We ran DFT-LDA on Mg3Cd3S4Te2 (P3m1, no. 156) and found that its orientationally averaged effective hole mass (harmonic average) is 0.382 m₀. When BaSrMg3O5 (Imm2, no. 44) is calculated with DFT-LDA, the orientationally averaged effective hole mass (harmonic average) is 0.800 m₀. When MgPb4SSe4 (R3m, no. 160) is calculated with r2SCAN+rVV10+SOC, the orientationally averaged effective hole mass (harmonic average) is 0.654 m₀. When NbIrSn (F-43m) is calculated with mBJ, the orientationally averaged effective hole mass (harmonic average) is 0.396 m₀. When Ba3Mg3Sb2AsH3 (R3, no. 146) is calculated with vdW-DF-C09, the orientationally averaged effective hole mass (harmonic average) is 0.432 m₀, the modulus of rigidity (Hill average) is 26.87 GPa, the E_Hill is 65.09 GPa, the C11 is 95.15 GPa and the C12 is 32.33 GPa. We ran OFR2 on MgGeN2 (P63/mmc) and found that its orientationally averaged effective hole mass (harmonic average) is 1.085 m₀. When VMoF6 (R-3, no. 148) is calculated with OFR2, the orientationally averaged effective hole mass (harmonic average) is 3.595 m₀ and the largest local magnetic moment (spin contribution) is 2.481 μB. We ran r2SCAN+D4 on KLi2BiS4 (I-42m, no. 121) and found that its orientationally averaged effective hole mass (harmonic average) is 3.168 m₀. When Ba3HfTi2O9 (P-3m1, no. 164) is calculated with mBEEF, the orientationally averaged effective hole mass (harmonic average) is 1.301 m₀. When Ba2MgV2O8 (R-3m, no. 166) is calculated with AK13 (remark: doubtful), the orientationally averaged effective hole mass (harmonic average) is 2.406 m₀. When Ca3SnPb2Se6 (C2/m, no. 12) is calculated with rev-vdW-DF2, the orientationally averaged effective hole mass (harmonic average) is 0.083 m₀ and the mixing energy relative to CaPbSe2 and CaSnSe2 in the P4/mmm structure is 0.474 meV atom⁻¹. When Mg5Hg3S8 (P3m1, no. 156) is calculated with AM05, the orientationally averaged effective hole mass (harmonic average) is 0.384 m₀. When Cd2Ge2P3Sb (C2, no. 5) is calculated with GGA-PBEsol (remark: doubtful: the gap is so narrow that the bands may be inverted), the orientationally averaged effective hole mass (harmonic average) is 0.076 m₀. When RbKMg2Sb2 (P4mm, no. 99) is calculated with GGA-PBEsol (remark: doubtful), the orientationally averaged effective hole mass (harmonic average) is 0.494 m₀. When ZnSiS3 (R-3, no. 148) is calculated with DFT-LDA (remark: doubtful: it relaxed to a cell whose proportions differ from the given one's by over 8%), the orientationally averaged effective hole mass (harmonic average) is 0.606 m₀, the modulus of rigidity (Hill average) is 27.13 GPa, the E_Hill is 74.52 GPa, the C11 is 193.9 GPa and the C12 is 88.69 GPa. When La2CuBiS5 (Ima2, no. 46) is calculated with r2SCAN+D4, the orientationally averaged effective hole mass (harmonic average) is 1.546 m₀. We ran r²SCAN on NbV2Mn3Al6 (Imm2, no. 44) (remark: doubtful) and found that its orientationally averaged effective hole mass (harmonic average) is 0.615 m₀. When YCO3F (P-62m) is calculated with r2SCAN-L (remark: doubtful), the orientationally averaged effective hole mass (harmonic average) is 2.144 m₀. When RbMgTeI (P3m1, no. 156) is calculated with r²SCAN, the orientationally averaged effective hole mass (harmonic average) is 0.545 m₀. We ran GGA-PBEsol on Mg7Se2Te5 (R3m, no. 160) and found that its orientationally averaged effective hole mass (harmonic average) is 0.535 m₀. When ScGe2NbO6 (Amm2, no. 38) is calculated with DFT-LDA, the orientationally averaged effective hole mass (harmonic average) is 0.770 m₀. When Na2SnCd2Te4 (C2/m, no. 12) is calculated with HSE (remark: doubtful), the orientationally averaged effective hole mass (harmonic average) is 0.462 m₀. When GeSn2Se6 (C2/m) is calculated with optB88-vdW (remark: doubtful: the gap is so narrow that the bands may be inverted), the orientationally averaged effective hole mass (harmonic average) is 0.420 m₀. When Be4SO3 (P-43m, no. 215) is calculated with GGA-PBEsol (remark: doubtful), the orientationally averaged effective hole mass (harmonic average) is 0.671 m₀.